Task: estimate the GGA-PBEsol result for SnTiBa₂Se₆ in No. 225.
Answer: Voigt–Reuss–Hill shear modulus 21.81 GPa, isotropic Young's modulus in the Voigt–Reuss–Hill (VRH) scheme 57.71 GPa, elastic modulus C11 93.66 GPa, elastic modulus C12 34.62 GPa, elastic modulus C44 17.78 GPa and Voigt-Reuss-Hill Poisson ratio ν_VRH 0.323

Task: estimate the GGA-PBEsol result for ordered Rb₀.₇₅K₀.₂₅H in No. 65.
Answer: Voigt–Reuss–Hill shear modulus 9.46 GPa, isotropic Young's modulus in the Voigt–Reuss–Hill (VRH) scheme 22.80 GPa, Voigt-Reuss-Hill Poisson ratio ν_VRH 0.205, longitudinal wave velocity of the polycrystalline aggregate 3.204 km/s, transverse acoustic velocity vT in polycrystalline form 1.952 km/s and elastic Debye temperature θD 219.4 K

Task: estimate the GGA-PBEsol result for InP (indium phosphide) in No. 36.
Answer: Voigt–Reuss–Hill shear modulus 31.81 GPa, isotropic Young's modulus in the Voigt–Reuss–Hill (VRH) scheme 82.36 GPa, Voigt-Reuss-Hill Poisson ratio ν_VRH 0.295, longitudinal wave velocity of the polycrystalline aggregate 4.780 km/s, transverse acoustic velocity vT in polycrystalline form 2.579 km/s and elastic Debye temperature θD 291.9 K
In the lab, InP (F-43m) shows a shear modulus of 33 GPa, a Young's modulus of 86 GPa, a Poisson's ratio of 0.36, a longitudinal speed of sound of 5.16 km/s and a Debye temperature of 321 K. In the lab, InP (zincblende, F-43m) shows a transverse speed of sound of 3.103 km/s (300 K, one of two shear modes).

Q: What does SevenNet-0 (machine-learned potential) give for Pd₅GeP in No. 123?
A: The Voigt–Reuss–Hill shear modulus is 35.25 GPa, the isotropic Young's modulus in the Voigt–Reuss–Hill (VRH) scheme is 98.64 GPa, the elastic modulus C11 is 202.6 GPa, the elastic modulus C12 is 149.1 GPa, the elastic modulus C13 is 137.5 GPa and the elastic modulus C33 is 210.7 GPa.

Task: estimate the PET-OMat-S (machine-learned potential) result for GaAg₂BSSe₃ in No. 1.
Answer: Voigt–Reuss–Hill shear modulus 18.42 GPa, isotropic Young's modulus in the Voigt–Reuss–Hill (VRH) scheme 50.00 GPa, largest normal-mode wavenumber at the simulation cell's Brillouin-zone center 591.3 cm⁻¹, mixing enthalpy with respect to C2 Ag₂B₂SSe₃ and C2 Ag₂Ga₂SSe₃ -0.365 meV per atom, Voigt-Reuss-Hill Poisson ratio ν_VRH 0.357 and longitudinal wave velocity of the polycrystalline aggregate 3.917 km/s

Task: estimate the SevenNet-0 (machine-learned potential) result for Fe₅W in No. 189.
Answer: Voigt–Reuss–Hill shear modulus 45.04 GPa, isotropic Young's modulus in the Voigt–Reuss–Hill (VRH) scheme 124.4 GPa, elastic modulus C11 266.0 GPa, elastic modulus C12 199.1 GPa, elastic modulus C13 99.98 GPa and elastic modulus C33 253.8 GPa

Task: estimate the MACE-MPA-0 (machine-learned potential) result for Hf2In2N in R-3m.
Answer: Voigt–Reuss–Hill shear modulus 52.68 GPa, isotropic Young's modulus in the Voigt–Reuss–Hill (VRH) scheme 137.0 GPa, elastic modulus C11 184.7 GPa, elastic modulus C12 64.30 GPa, elastic modulus C13 75.76 GPa and elastic modulus C33 235.3 GPa

Task: estimate the MACE-MPA-0 (machine-learned potential) result for Te3SeO12 in P2.
Answer: Voigt–Reuss–Hill shear modulus 37.62 GPa, isotropic Young's modulus in the Voigt–Reuss–Hill (VRH) scheme 96.58 GPa, largest normal-mode wavenumber at the simulation cell's Brillouin-zone center 694.1 cm⁻¹, mixing enthalpy with respect to Pnna TeO₃ and Pnna SeO₃ 4.515 meV per atom, Voigt-Reuss-Hill Poisson ratio ν_VRH 0.284 and longitudinal wave velocity of the polycrystalline aggregate 4.901 km/s

Q: What does PET-MAD-S 1.6 (machine-learned potential) give for ZnPd₂Mg₆ in No. 164?
A: The Voigt–Reuss–Hill shear modulus is 24.42 GPa, the isotropic Young's modulus in the Voigt–Reuss–Hill (VRH) scheme is 64.66 GPa, the elastic modulus C11 is 116.6 GPa, the elastic modulus C12 is 49.61 GPa, the elastic modulus C13 is 24.64 GPa and the elastic modulus C33 is 120.9 GPa.

Q: What does PET-OMat-S (machine-learned potential) give for NiWTi₂ in No. 225?
A: The Voigt–Reuss–Hill shear modulus is 68.89 GPa, the isotropic Young's modulus in the Voigt–Reuss–Hill (VRH) scheme is 181.9 GPa, the elastic modulus C11 is 270.6 GPa, the elastic modulus C12 is 117.5 GPa, the elastic modulus C44 is 64.21 GPa and the Voigt-Reuss-Hill Poisson ratio ν_VRH is 0.320.

Task: estimate the PET-OMAD-S (machine-learned potential) result for NbZr₃N₄ in No. 221.
Answer: Voigt–Reuss–Hill shear modulus 127.4 GPa, isotropic Young's modulus in the Voigt–Reuss–Hill (VRH) scheme 327.6 GPa, elastic modulus C11 547.5 GPa, elastic modulus C12 108.8 GPa, elastic modulus C44 87.08 GPa and Voigt-Reuss-Hill Poisson ratio ν_VRH 0.286

Q: What does PET-OMat-S (machine-learned potential) give for Ca4PBr5 in C2/m?
A: The Voigt–Reuss–Hill shear modulus is 13.46 GPa, the isotropic Young's modulus in the Voigt–Reuss–Hill (VRH) scheme is 33.25 GPa, the Voigt-Reuss-Hill Poisson ratio ν_VRH is 0.235, the longitudinal wave velocity of the polycrystalline aggregate is 3.538 km/s, the transverse acoustic velocity vT in polycrystalline form is 2.082 km/s and the elastic Debye temperature θD is 217.3 K.

Q: What does GGA-PBEsol give for AuNa₄I₂Cl in No. 10?
A: The Voigt–Reuss–Hill shear modulus is 10.01 GPa, the isotropic Young's modulus in the Voigt–Reuss–Hill (VRH) scheme is 25.57 GPa, the Voigt-Reuss-Hill Poisson ratio ν_VRH is 0.278, the longitudinal wave velocity of the polycrystalline aggregate is 2.773 km/s and the transverse acoustic velocity vT in polycrystalline form is 1.538 km/s.

Task: estimate the GGA-PBEsol result for CaNaP in No. 216.
Answer: Voigt–Reuss–Hill shear modulus 24.90 GPa, isotropic Young's modulus in the Voigt–Reuss–Hill (VRH) scheme 61.73 GPa, elastic modulus C11 78.95 GPa, elastic modulus C12 19.81 GPa and elastic modulus C44 22.20 GPa

Task: estimate the SevenNet-l3i5 (machine-learned potential) result for AgScY in No. 107.
Answer: Voigt–Reuss–Hill shear modulus 18.00 GPa, isotropic Young's modulus in the Voigt–Reuss–Hill (VRH) scheme 47.44 GPa, elastic modulus C11 63.00 GPa, elastic modulus C12 26.90 GPa, elastic modulus C13 37.15 GPa and elastic modulus C33 64.73 GPa

Q: What does SevenNet-0 (machine-learned potential) give for Zr2Pt2GeSn in R3m?
A: The Voigt–Reuss–Hill shear modulus is 20.23 GPa, the isotropic Young's modulus in the Voigt–Reuss–Hill (VRH) scheme is 57.55 GPa, the elastic modulus C11 is 151.6 GPa, the elastic modulus C12 is 110.9 GPa, the elastic modulus C13 is 107.7 GPa and the elastic modulus C33 is 155.0 GPa.